Computed values

the first transition state in the aqueous cleavage of the Ge-Ge bond of Ge(GeH3)(OH)2-GeH3 (a cluster model of germanium) by HF2⁻ (1 further explicit water, etchant at 1 mol/L, associative path; at this point: Ge-F forms) was studied in ωB97M-V/SMD//B3LYP-D4, where its Wiberg bond index of the Ge–Ge bond to the leaving group equals 0.93, its IAO net charge q(Ge) of the central atom equals 0.93 e, its IAO atomic charge on the departing Ge atom equals 0.27 e and its WBI(Ge–F, forming) equals 0.07.
the second transition state in the aqueous oxidation of the Ge-Ge bond of Ge(OH)3-GeH3 (a cluster model of germanium) by peracetic acid with HF (3 further explicit waters, etchant at 1 mol/L, its parts already together, multistep oxidation; at this point: 3 H transfers) was studied in ωB97M-V/SMD//B3LYP-D4, where its Wiberg bond index of the Ge–Ge bond to the leaving group equals 0.90, its IAO net charge q(Ge) of the central atom equals 1.38 e and its IAO atomic charge on the departing Ge atom equals 0.27 e.
Within ωB97M-V/SMD//B3LYP-D4, the first transition state in the aqueous cleavage of the Ge-Ge bond of GeH2(GeH3)-GeH3 (a cluster model of germanium) by HF2⁻ (no further explicit waters, etchant at 1 mol/L, direct path with no adduct; at this point: Ge-F forms and Ge-Ge breaks) is found to have a Wiberg bond index of the Ge–Ge bond to the leaving group of 0.54, an IAO net charge q(Ge) of the central atom of 0.52 e, an IAO atomic charge on the departing Ge atom of -0.16 e and a WBI(Ge–F, forming) of 0.36.